Computed values

bare W(110) vs. amorphous Si3N4 (4.3 nm⁻² NH2, 4.3 nm⁻² NH), initial uptake of bis(tert-butylimido)bis(dimethylamido)molybdenum after the inhibitor trimethoxy(propyl)silane (100 Pa; a layer with a one-molecule gap in each cell wherever it stays), precursor partial pressure 10 Pa | transition-state theory on rev-vdW-DF2//r²SCAN+rVV10 (no better than guessing on published processes) (remark: this method missed its lab check on sticking probabilities; first steps on ideal surfaces, not a film's selectivity; one patch of a glass that a learned potential made; the limits are for a further step that takes 1 s or no time; the slab has a lower form; this approach missed its lab check on selectivity) | minimum log10 ratio of the uptake rate on W(110) to that on Si3N4 at 150 °C: 0.1 | upper limit of log10 of the uptake rate on W(110) over that on Si3N4 at 150 °C: 6.9
exit-channel complex of the protolysis WOF4(g) + HCl(g) → WOClF3(g) + HF(g), multiplicity = 1 | r²SCAN-D4//ωB97X-D3(BJ) (remark: not checked against measurements) | ΔH(298 K) relative to separated reactants: -8.1 kJ mol⁻¹
two-atom system of uncharged Zn and Ta in free space, lowest-energy state found, with respect to the isolated atoms | scalar-relativistic r²SCAN (remark: not checked against measurements) | pair interaction energy at an interatomic distance of 0.8 Å: 428.9 eV | pair interaction energy at an interatomic distance of 0.9 Å: 255.8 eV
a-TiO2 with a surface OH coverage of 4.1 per nm², reaction O-H* + Hf(MeCp)2Me2 → O-Hf(MeCp)Me2* + MeCpH (Hf(MeCp)2Me2 = dimethylbis(methylcyclopentadienyl)hafnium), in-plane cell area 1.46 nm² | optB88-vdW//r²SCAN+rVV10 (remark: r2SCAN+rVV10 missed its lab check on barriers; one patch of a glass that a learned potential made) | activation energy from the adsorbed state: 1.07 eV | saddle-point energy relative to the isolated reactants: -0.36 eV
the reaction CHC(CF)O* → CHC(C)O* + F* on Cu(111) | harmonic transition-state theory on rev-vdW-DF2 (remark: this method missed its lab check on barriers) | 200 °C forward rate constant, log10(k/s⁻¹): 3.9 | 300 °C forward rate constant, log10(k/s⁻¹): 5.6 | 400 °C forward rate constant, log10(k/s⁻¹): 6.8 | log10 of the backward rate constant in site⁻¹ s⁻¹ at 300 °C and unit coverages: 5.6
gaseous Zn(N(CH3)2)(C2H5) | ωB97X-D3(BJ) | μ_tot: 0.35 D
4H-SiC (space group P63mc), complex formed by an interstitial H atom and Al at the Si position, lowest-energy configuration for each charge state | HSE (remark: not checked against measurements) | relaxation volume in charge state 0: 6.4 Å3 | slope of the defect formation energy versus biaxial strain in the (001) plane (tensile positive) for charge state 0: -159 meV/% | rate of change of the formation energy with uniaxial-stress tensile strain along [100], q = 0, lowest value over orientations: -71 meV/% | maximum ∂E_form/∂ε over orientations, uniaxial tension along [100] with lateral relaxation, charge state 0: -59 meV/%
non-crystalline AlF3, reaction Al(HCOO)2* + F* → Al vacancy + AlF(HCOO)2(g) at a top Al atom (originally bonded to 5 F), 1.39 nm² slab cell | HSE06-D3(BJ)//r²SCAN+rVV10 (remark: not checked against measurements; a state may be metastable; one site of one small amorphous model) | etch product desorption energy: 3.83 eV
α-cristobalite SiO2(101) with 4.9 Q³ silanols/nm², N atom (in C4H11N2, which has no bond to the surface; bonded to H and 2 C; donating an H bond to O; N-C 1.32 to 1.46 Å) of reacted N,N'-dimethylacetamidine (turned into C4H11N2 (with H from the slab, with no bond to the surface)), surface coverage 0.61 nm⁻² | r²SCAN ΔSCF on r²SCAN+rVV10 geometries (remark: its lab check passed, but had no case like this; other products may be lower) | N 1s BE (vs. E_vac of the adsorbate-free surface, one-point calibration to experiment): 405.80 eV
Ca-Zr co-doped wurtzite AlN with 8.33% Ca and 8.33% Zr on the cation sites, (0001) film, ε_xx = ε_yy = +3%, single SQS cell (Al40Ca4Zr4N48) | r²SCAN+rVV10 | volume/cation: 23.22 Å3 | c/a axial ratio: 1.488 | mean u parameter: 0.3983 | (σ_xx + σ_yy)/2 with z along the plane normal, tensile positive: 9.9 GPa
gaseous SiCl2(NHtBu), name: (tert-butylamido)dichlorosilicon | ωB97M-V without VV10//ωB97X-D3(BJ) (remark: not checked against measurements) | mean static electronic polarizability ⟨α⟩: 17.1 Å3
two-atom system of uncharged Ga and Br in free space, lowest-energy state found, with respect to the isolated atoms | scalar-relativistic ωB97M-V (remark: not checked against measurements) | pair interaction energy at an interatomic distance of 0.6 Å: 974.8 eV | pair interaction energy at an interatomic distance of 0.7 Å: 555.6 eV | pair interaction energy at an interatomic distance of 0.8 Å: 315.0 eV | pair interaction energy at an interatomic distance of 0.9 Å: 187.6 eV | pair interaction energy at an interatomic distance of 1 Å: 116.5 eV | pair interaction energy at an interatomic distance of 1.1 Å: 74.18 eV
a-In-Zn-O (cation ratio In:Zn = 5:1), O atom (neighbours Zn at 1.94 Å (which has 4 O), Zn at 2.14 Å (5 O), In at 2.16 Å (6 O), In at 2.17 Å (4 O); 3.04 Å from the defect) at an O vacancy (charge +1; the missing O was bonded to 4 In; nearest metals In at 1.9 Å, In at 2.1 Å, In at 2.4 Å, In at 2.9 Å and In at 3.7 Å) | HSE06 on r²SCAN geometries (remark: a learned potential made the glass; it may ionize in a larger cell; this form is never the stable one in HSE06) | l = 0 component of the spin population in the atom's PAW augmentation sphere: 0.006 electrons | spin-up minus spin-down p occupancy of the atom's PAW sphere: 0.053 electrons
low-density amorphous InGaZnO4 (4.75 g/cm³), Zn atom (bonded to 4 O; 3.32 Å from the defect) at an O vacancy (charge +2; the missing O was bonded to 2 In and 2 Zn; nearest metals Zn at 1.9 Å, Zn at 2.3 Å, In at 2.3 Å, In at 3.0 Å and Zn at 3.3 Å) | r²SCAN (remark: not checked against measurements; a learned potential made the glass; the structure isn't a minimum in HSE06; includes a lasting rearrangement of the glass; without the cell's charged background, about 0.2 eV higher per unit of positive charge; with the core hole its sign may differ) | Zn 1s BE shift (initial state only) vs. mean Zn BE of the defect-free film: 0.19 eV | initial-state Zn 1s core-level binding energy shift relative to the same atom in the defect-free structure: -0.20 eV
SiO2 on Si(001) under 1.5% biaxial tension, Si atom (bonded to 1 H at 1.60 Å and 3 Si at 2.35 to 2.36 Å; bonded to the added H; 8.5 Å into the Si from the interface) at interstitial H (charge +1; 8.2 Å into the Si from the interface) in a stack | HSE06 ΔSCF (remark: atoms' shifts narrowly missed their lab check; one small model of the interface; the frozen core made Si's shifts 12% too large in test molecules) | change in the same atom's Si 2p binding energy on introducing the defect: 1.09 eV
zinc-blende ZnS (space group F-43m), Sn on Zn's site, net spin 0 μB at charge +2 and 1 μB at charge +1 | HSE (remark: such values missed their lab check) | spectral width of the emission at T = 0 K (e⁻ capture, initial q = +2): 0.38 eV | 0 K emission peak width (FWHM) for capture of a VBM hole by the +1 charge state: 0.34 eV
an O vacancy near the interface of SiO2 on 4H-SiC(11-20), 2.0 Å into the amorphous SiO2 from interface 1, at a site bonded to 2 Si | r²SCAN (remark: one site in one model; one charge is only metastable; the same calculation in HSE06 missed its lab check) | position of the +2/+1 charge transition level relative to the valence-band maximum of 4H-SiC: -0.42 eV | position of the +2/0 charge transition level relative to the valence-band maximum of 4H-SiC: -0.37 eV | position of the +1/0 charge transition level relative to the valence-band maximum of 4H-SiC: -0.32 eV
aqueous cleavage of the Si-O bond of SiF3-OSi(CH3)3 (a cluster model of a silylated oxide or low-k film) by HF with H3O⁺, 3 additional explicit water molecules, 1 M preassociated etchant, associative pathway | ωB97M-V/C-PCM//B3LYP-D4 (remark: this method missed its lab check) | ΔG of the reactant complex vs. separated reactants (25 °C): 48.7 kJ mol⁻¹ | ΔG_TS1 referenced to the separate reactants (Si–F bond making and H transfer, T = 25 °C): 80.7 kJ mol⁻¹ | Gibbs free energy of the first intermediate (adduct) relative to the separated reactants at 25 °C: 59.3 kJ mol⁻¹ | relative free energy of the second transition structure (H transfer) at 25 °C, with the sum of the isolated reactants set to zero: 50.6 kJ mol⁻¹ | free energy of intermediate 2 (an adduct) with respect to the isolated reactants at 25 °C: 35.6 kJ mol⁻¹ | ΔG(TS3, Si–O formation) vs. separated reactants at 25 °C: 47.7 kJ mol⁻¹
the aqueous cleavage of the Si-O bond of Si(OH)2F-OSiH3 (a cluster model of SiO2) by NH2O⁻, 3 further explicit waters, etchant at 1 mol/L, associative path | ωB97M-V/SMD//B3LYP-D4 (remark: this method missed its lab check) | ΔG of the reactant complex vs. separated reactants (25 °C): -42.0 kJ mol⁻¹ | Gibbs free energy change at 25 °C from the separated reactants to transition state 1 (Si-O bond-forming step): -4.4 kJ mol⁻¹ | Gibbs free energy of the intermediate (adduct) relative to the separated reactants at 25 °C: -35.2 kJ mol⁻¹ | Gibbs free energy of TS2 (Si–O bond cleavage) relative to the separated reactants at 25 °C: 20.8 kJ mol⁻¹ | G_rel of the product complex (25 °C, reference: infinitely separated reactants): -15.0 kJ mol⁻¹
hydroxylated monoclinic ZrO2(-111), with 4.5 bridging OH per nm², reaction O-H* + Ru(tmm)(CO)3 → O-Ru(CO)3(tmm·H)* (Ru(tmm)(CO)3 = tricarbonyl(trimethylenemethane)ruthenium) at a full inhibitor layer of bis(dimethylamino)dimethylsilane (bound by SiMe2(NMe2)2 + H* → SiC4H12N* + C2H7N; 2.3 per nm²), 1.33 nm² cell | r²SCAN+rVV10 (remark: not checked against measurements; from a constrained structure, not a true saddle; other bonds change too; the reference layer relaxed to a lower form) | saddle-point energy relative to the isolated reactants: 3.93 eV | activation energy from the adsorbed state: 4.32 eV | TS energy on the inhibited surface relative to that on the uninhibited surface, each at its best site: 3.71 eV
amorphous In-Ga-Zn oxide (In:Ga:Zn = 2:1:2), In atom (bonded to 5 O; 3.98 Å from the defect) at an O vacancy (charge 0; the missing O was bonded to 3 In; nearest metals In at 1.8 Å, In at 1.9 Å, In at 2.5 Å, In at 3.2 Å and Zn at 3.5 Å) | LAK on r²SCAN geometries (remark: such values missed their lab check, which had only other elements; a learned potential made the glass) | ¹¹⁵In quadrupole coupling C_Q (eQV_zz/h): -259 MHz
cubic Sc2O3, interstitial Li atom | r²SCAN with HSE06 band edges (remark: a lower state may be missing; the carriers may be the host's own; a further charge may be stable) | only stable charge state: 1 e
H absorbed interstitially just beneath the CoSi(100) surface with Co/Si termination, 8 H* per cell, areal density 10.3 nm⁻², weakest-binding one moved to its minimum-energy site 2.15–4.3 Å under the surface, other H* staying adsorbed | r²SCAN+rVV10 on rescaled rev-vdW-DF2 geometries (remark: the same calculation in rev-vdW-DF2 missed its lab check on pure metals; the slab may have a lower magnetic state; metastable, as a structure with two adatoms bonded lies lower; reference state: metastable, as a structure with two adatoms bonded lies lower) | E − E(H on surface): 1.25 eV
Ru(0001) with a terrace Cl coverage of 6.0 nm⁻², etch step *RuCl3 + *Cl → RuCl4(g) (the Ru is an adatom, and takes Cl from the terrace), 1.01 nm² slab cell | r²SCAN+rVV10 (remark: not checked against measurements) | barrier height: 0.00 eV | activation energy of the reverse reaction, measured from the adsorbed products: 0.48 eV